Calculated properties

formula	space group	method	remark	result
rhombohedral Bi1 Ga1 Sn1 Te1	R3m	rVV10	-	single-crystal elastic constant C13 15.46 GPa; single-crystal elastic constant C33 42.22 GPa; single-crystal elastic constant C44 7.04 GPa; polycrystalline Poisson's ratio ν (Hill average) 0.322
tetragonal Co8 V1	I4/mmm	GGA-PBEsol	doubtful	single-crystal elastic constant C13 191.0 GPa; single-crystal elastic constant C33 332.6 GPa; single-crystal elastic constant C44 170.4 GPa; largest atomic spin magnetic moment 1.373 μ_B; polycrystalline Poisson's ratio ν (Hill average) 0.283; longitudinal sound speed in the polycrystalline material 6.577 km s⁻¹
tetragonal Co3 Fe2 Mn2	I4/mmm	GGA-PBEsol	-	single-crystal elastic constant C13 201.4 GPa; single-crystal elastic constant C33 287.8 GPa; single-crystal elastic constant C44 155.2 GPa; largest atomic spin magnetic moment 2.499 μ_B; polycrystalline Poisson's ratio ν (Hill average) 0.317; longitudinal sound speed in the polycrystalline material 6.322 km s⁻¹
hexagonal Ag1 Al1 Zr1	P-6m2	GGA-PBEsol	-	single-crystal elastic constant C13 85.21 GPa; single-crystal elastic constant C33 145.2 GPa; single-crystal elastic constant C44 66.07 GPa; polycrystalline Poisson's ratio ν (Hill average) 0.280; longitudinal sound speed in the polycrystalline material 5.388 km s⁻¹; transverse elastic wave velocity in the polycrystal 2.980 km s⁻¹